DFT results

Compound & Symmetry & Case & Method & Remark & Calculated band gap [eV] & measured \\
\hline
TaAlSr2O6 & P4/mmm, no. 123 & started as P4/mmm (form 2) & DFT (PBEsol) & - & 1.06 & - \\
C22H18Cl2N2Pd & P-1, no. 2 & at 4 GPa & MN15 & - & 5.42 & - \\
Ge6SnTe8 & R-3, no. 148 & +2.25% shear strain between [11-20] and [0001] & rev-vdW-DF2 & - & 0.00 & - \\
SbScO3 & R3m, no. 160 & - & DSH & - & 5.39 & - \\
Re5Al & Cmmm & - & DFT (PBEsol) & - & 0.00 & - \\
Nb2NaKO6 & Cm, no. 8 & - & DFT-LDA & doubtful & 1.51 & - \\
Ti9O17 & P-1 & +2% biaxial strain in the (010) plane, other dimensions held & HISS & - & 0.00 & - \\
SiC & P3m1, no. 156 & +2% uniaxial strain along [1-100] & B1WC & - & 2.55 & unstrained SiC (α, P63mc): band gap 3.0 eV (300 K, indirect) \\
CaGeS2O8 & R-3m & - & SCAN & - & 4.08 & - \\
Ga2ZnO4 & Cmcm, no. 63 & - & vdW-DF3-opt1 & - & 1.77 & - \\
CO2 & Pnma, no. 62 & at 1.5 GPa & DFT-LDA & - & 6.46 & - \\
rhombohedral Lu6MoO12 & R-3 & - & HSE06 hybrid DFT & - & 3.64 & - \\
MnPt2Sn & Fm-3m & - & PBEsol+DMFT & - & 0.00 & - \\
Ba2ScNbO6 & Amm2 & -1.5% biaxial strain in the (010) plane & HSE06 hybrid DFT & - & 2.52 & - \\
SrCd2Br6 & C2/m & - & HSE06 hybrid DFT & - & 3.67 & - \\
C8H8OSe2 & P-1, no. 2 & at 0.5 GPa & HSE06+D3 & - & 2.53 & - \\